transition-state theory on r2SCAN+rVV10 predicts that a single Ru adatom on Cu(111) with Ag in a quarter of its top layer (remark: not checked against measurements; the added element's arrangement is assumed; the prefactor is assumed, and may be tenfold off) has a per-path rate constant for adatom exchange with a surface atom at 25 °C of 3e-06 s⁻¹, a per-path rate constant for adatom exchange with a surface atom at 100 °C of 0.012 s⁻¹ and a per-path rate constant for adatom exchange with a surface atom at 250 °C of 160 s⁻¹.

transition-state theory on PBEsol with r2SCAN+rVV10's prefactor predicts that Bi_1 on Al(110) (remark: the same calculation in r2SCAN+rVV10 missed its lab check on barriers; the prefactor is assumed, and may be tenfold off) has a per-path rate constant for adatom exchange with a surface atom at 25 °C of 3.8 s⁻¹, a per-path rate constant for adatom exchange with a surface atom at 100 °C of 760 s⁻¹, a per-path rate constant for adatom exchange with a surface atom at 250 °C of 320000 s⁻¹ and a per-path rate constant for adatom exchange with a surface atom at 400 °C of 8.9e+06 s⁻¹.

transition-state theory on r2SCAN+rVV10 predicts that a single Co adatom on Ta(110) with Ga in a quarter of its top layer (remark: not checked against measurements; the added element's arrangement is assumed; the prefactor is assumed, and may be tenfold off) has a per-path rate constant for adatom exchange with a surface atom at 25 °C of 0.19 s⁻¹, a per-path rate constant for adatom exchange with a surface atom at 100 °C of 100 s⁻¹, a per-path rate constant for adatom exchange with a surface atom at 250 °C of 130000 s⁻¹ and a per-path rate constant for adatom exchange with a surface atom at 400 °C of 6.8e+06 s⁻¹.